Calculated properties

DFT (r2SCAN) gives CuAu7 in No. 225 a states at the Fermi level of 0.26 per eV per atom.